Q: What does r2SCAN give for CsBiS₂ (space group R3m)?
A: The mass density is 5.474 g cm⁻³, the avg. NN distance r_NN is 3.016 Å, the unit-cell edge length a is 4.174 Å, the unit-cell parameter c is 24.49 Å and the mean Cs-site bond distance (CN = 6) is 3.494 Å.